compound; space group; case; method; remark; result
Hf5Ni4Ge; P4/mmm; -; DFT-PBEsol; -; frequency of the lowest Γ-point optical mode (negative values denote imaginary frequencies) 29.16 cm⁻¹
GeSn6C; Amm2; -; DFT-r2SCAN; -; DOS within ~0.2 eV of EF 0.249 states/eV per atom
MnPt2Al; Cmmm; +3% biaxial strain in the (010) plane, other dimensions held; DFT-HSE06; not the ground state; "DOS within ~0.2 eV of EF 0.218 states/eV per atom; spin polarization near the Fermi level 8.28 %; maximum local spin moment 4.390 Bohr magnetons"
FeCo3Ag; Cmcm; on the lattice of FePd3Ag; DFT-HSE06; -; "DOS within ~0.2 eV of EF 0.300 states/eV per atom; spin polarization near the Fermi level -26.00 %; maximum local spin moment 3.447 Bohr magnetons"
PbCd4S5; R3m; -; TPSS; doubtful; hole effective mass (harmonic mean over directions) 1.160 mₑ
TiZr2SSe5; P3m1; on the lattice of TiPt2SSe5; r²SCAN+rVV10; -; "mean nearest-neighbour (NN) spacing 2.590 Å; mean bond length between the Zr site and its 6 nearest neighbours 2.620 Å"
Ca6VSO7; F-43m; -; DFT-PBEsol; -; net magnetic moment μ 0.07 μB per atom
Sc6ZnSe2; P-62m; -; PET-OMat-S (machine-learned potential); -; "C44 56.61 GPa; νH 0.291; aggregate compressional wave velocity VP 5.203 km s⁻¹; polycrystalline transverse sound velocity 2.826 km s⁻¹; Debye characteristic temperature from elastic data 343.0 K"